First-principles data

crystal & space group & system & method & surface energy σ [J m-2] \\
\hline
BeZn$_{4}$Se$_{3}$Te$_{2}$ & Imm2 & (100) surface plane, film 8.1 angstroms in thickness & DFT (PBEsol) & 0.35 \\
HgZn$_{4}$S$_{3}$Se$_{2}$ & Imm2 & (100) surface plane, film 7.9 angstroms in thickness & PET-MAD-S 1.6+D3(BJ) (machine-learned potential) & 0.56 \\